CuPdPtHf [I-4m2], +1.6% (001) biaxial strain / DFT (PBEsol) / min. optical phonon freq. at Γ (imag. as negative) 124.3 cm^-1
Zn3Pd6Mo2Cr [Cmmm] / SevenNet-l3i5 (machine-learned potential) (remark: not the ground state; doubtful: it relaxed to a cell whose proportions differ from the given one's by over 8%) / min. optical phonon freq. at Γ (imag. as negative) 71.82 cm^-1